Calculations on KDyTe2 [R-3m] with HSE06 (remark: doubtful: the run may have ended in a false, metastable or unconverged electronic or spin state) yield a theoretical band gap of 0.00 eV. Calculations on K2CaSn2S4 [C2/m] (+3.6% equibiaxial strain in (100)) with r2SCAN0+SOC yield a theoretical band gap of 2.31 eV. With M06-2X, we obtain for InOCl [Pmmn] a theoretical band gap of 7.17 eV. With B3PW91, we obtain for Cu2CaGeSe4 [I-42m] a theoretical band gap of 2.06 eV.